Simulation summary

With DFT-PBEsol, we obtain for La2AlSi (Amm2) a bulk modulus of 57 GPa.
Calculations on tetragonal RbNiSe2 (No. 119) with PET-OMat-S (machine-learned potential) yield a bulk modulus of 34 GPa.
With Stillinger-Weber (force field), we obtain for Hg2Zn4SeTe5 (P3m1) a bulk modulus of 50 GPa.
With rVV10, we obtain for monoclinic ZrTe2Se (No. 11) a bulk modulus of 38 GPa.
Calculations on L12 AgCu3 with DFT (LDA) yield a bulk modulus of 173 GPa.
Calculations on tetragonal Pb3ZnSe4 (No. 123) with DFT-PBEsol yield a bulk modulus of 51 GPa.
Calculations on BaSr2Mg6N6 (P-31m) with DFT-PBEsol yield a bulk modulus of 97 GPa.
Calculations on tetragonal Au5AgZn (No. 123) with DFT-PBEsol yield a bulk modulus of 139 GPa.
With MACE-MPA-0 (machine-learned potential), we obtain for cubic Pb6SiO8 (No. 216) a bulk modulus of 32 GPa.
Calculations on PtAg2Zn3 (P4/mmm) with PET-MAD-S 1.6 (machine-learned potential) yield a bulk modulus of 102 GPa.
With DFT-PBEsol, we obtain for ScRhAu4 (C2/m) a bulk modulus of 173 GPa.
Calculations on tetragonal MoNiGa (No. 107) with DFT-PBEsol yield a bulk modulus of 209 GPa.
Calculations on tetragonal RbNaSe (No. 129) with MACE-MPA-0 (machine-learned potential) yield a bulk modulus of 20 GPa.
Calculations on tetragonal Hg2SnGeAs4 (No. 82) with SevenNet-0 (machine-learned potential) yield a bulk modulus of 47 GPa.
Calculations on tetragonal FeAu2Cu (No. 123) with DFT-PBEsol yield a bulk modulus of 173 GPa.
Calculations on Mg2GeO4 (Imma) with rigid-ion Morse (force field) yield a bulk modulus of 162 GPa. When Mg2GeO4 (phase not stated) is measured, the bulk modulus is 179 GPa.
Calculations on tetragonal LiAgZnBr4 (No. 82) with optB88-vdW yield a bulk modulus of 19 GPa.
Calculations on HgZn4STe4 (I-4) with PBE0-1/3 yield a bulk modulus of 53 GPa.
Calculations on monoclinic Ti2ZrC (No. 12) with DFT-PBEsol yield a bulk modulus of 123 GPa.
With PET-OMat-S (machine-learned potential), we obtain for monoclinic KHClI (No. 6) a bulk modulus of 6 GPa.
With DFT-PBEsol, we obtain for monoclinic VCrNi10 (No. 12) a bulk modulus of 235 GPa.
Calculations on cubic Au7Sn (No. 225) with MACE-MPA-0 (machine-learned potential) yield a bulk modulus of 118 GPa.
Calculations on AuPAs (P3m1) with DFT-PBEsol yield a bulk modulus of 116 GPa.
With MACE-MPA-0 (machine-learned potential), we obtain for orthorhombic Ti2W2CN (No. 44) (remark: doubtful: it relaxed to a cell whose proportions differ from the given one's by over 8%) a bulk modulus of 230 GPa.
With DFT-PBEsol, we obtain for orthorhombic In3Ga2AsBi4 (No. 44) a bulk modulus of 41 GPa.
With rVV10, we obtain for ZrSnPtS4Se2 (Cm) a bulk modulus of 33 GPa.
With PET-OMAD-S (machine-learned potential), we obtain for rhombohedral Sn6Si3Ge (No. 160) a bulk modulus of 51 GPa.
Calculations on NbV5N3 (Cm) with DFT-PBEsol yield a bulk modulus of 283 GPa.
With DFT-PBEsol, we obtain for tetragonal VHfCN (No. 129) a bulk modulus of 270 GPa.
With DFT-r2SCAN, we obtain for tetragonal Cr2Sn (No. 139) a bulk modulus of 189 GPa.
Calculations on orthorhombic TiTa2C2 (No. 71) with DFT-HSE06 yield a bulk modulus of 234 GPa.
Calculations on Na3Ca3AsSb2 (P-62m) with DFT-PBEsol yield a bulk modulus of 36 GPa.